Computed values

When HfP2Se6 (space group Fdd2) is calculated with r²SCAN+rVV10, the principal EFG component Vzz at the Hf site is -7.46 ×10²¹ V/m², the Hf quadrupolar asymmetry parameter ηQ is 0.31, the size of the Hf NMR quadrupolar coupling CQ is 608 MHz, the highest pure quadrupole resonance frequency of hafnium is 129 MHz, the principal EFG component Vzz at the P site is 0.53 ×10²¹ V/m² and the P quadrupolar asymmetry parameter ηQ is 0.09.

We ran r²SCAN+rVV10 on C6H6AgNO3S (space group P21/c) and found that its shear modulus G is 8.1 GPa, its E-modulus is 22.2 GPa, its Poisson's ratio ν is 0.36, its theoretical density is 2.53 g/cm^3, its inverse volume compressibility is 25.7 GPa and its AU is 1.2.

When AgSe2O5 (space group Pbcn) is calculated with r²SCAN, the E_above_hull is 47 meV/atom, the energy of cohesion is 3.35 eV per atom and the theoretical density is 4.71 g/cm^3.

When C12H11HgI2N3O2 (space group P-1) is calculated with r²SCAN+rVV10, the V/N is 13 A^3/atom.

When ZrNbW6 (space group P4/mmm) is calculated with r²SCAN, the distance between the nearest niobium and tungsten atoms is 2.77 Å, the shortest W–W distance is 2.77 Å and the distance between the nearest zirconium and tungsten atoms is 2.80 Å.

When Mg4GaGe3 (space group Pmm2) is calculated with r²SCAN, the n(Ga 4s) per atom summed over filled states is 1.4, the occupied Ga 4s band center relative to the Fermi level is -6.73 eV, the n(Ga 4p) per atom summed over filled states is 3.0, the occupied Ga 4p band center relative to the Fermi level is -3.35 eV, the n(Ge 4s) per atom summed over filled states is 1.6 and the occupied Ge 4s band center relative to the Fermi level is -8.99 eV.

We ran r²SCAN+rVV10 on C8H14CuN4O6 (space group P21) and found that its C46 is -3.7 GPa.

We ran r²SCAN+rVV10 on C28H34N8O4Se2 (space group P-1) and found that its n(C 2p) per atom summed over filled states is 2.6, its centre of gravity of the occupied C 2p states with respect to the top of the valence band is -5.19 eV, its n(H 1s) per atom summed over filled states is 0.7, its centre of gravity of the occupied H 1s states with respect to the top of the valence band is -5.23 eV, its n(O 2p) per atom summed over filled states is 4.6 and its centre of gravity of the occupied O 2p states with respect to the top of the valence band is -3.53 eV.

When Fe4Ge (space group I4/m) is calculated with r²SCAN, the resistivity × MFP, worst axis is 11.3 ×10⁻¹⁶ Ω m² and the transport spin polarization is 71 %.

We ran r²SCAN on Ni3AlGe (space group P-1) and found that its color coordinate L* is 76, its redness (a*) is 1, its CIE 1976 b* coordinate is 7 and its C* is 8.

We ran r²SCAN on Sr3Pd2Al3 (space group Pnma) and found that its distance between the nearest palladium and aluminum atoms is 2.56 Å, its distance between the nearest strontium and aluminum atoms is 3.13 Å and its distance between the nearest strontium and palladium atoms is 3.16 Å.

We ran r²SCAN on Sc3NiRh2Ga3 (space group P-62m) and found that its n(Ga 4s) per atom summed over filled states is 1.2, its occupied Ga 4s band center relative to the Fermi level is -6.66 eV, its n(Ga 4p) per atom summed over filled states is 2.4 and its occupied Ga 4p band center relative to the Fermi level is -2.93 eV.